Calculated properties

An In atom (neighbours O at 2.07, 2.12, 2.18 and 2.34 Å; nearest metal Ga at 3.28 Å; 2.12 Å from the defect) with the most spin in its sphere at an O vacancy with one H 2.6 Å away (charge 0; as H on metal; the missing O was bonded to 4 In; the metals nearest to the vacant site are In at 2.1 Å, In at 2.2 Å, In at 2.6 Å, In at 2.7 Å and Ga at 3.6 Å) in low-density a-InGaZnO₄ (ρ = 5.53 g/cm³) was studied in HSE06 on r²SCAN geometries (remark: a learned potential made the glass; this form is never the stable one in HSE06), where its s-orbital spin population in the atom's PAW sphere equals 0.104 electrons, its p-projected spin density integrated over the atomic PAW sphere equals 0.084 electrons and its atomic d spin population ρd within the PAW radius equals 0.009 electrons.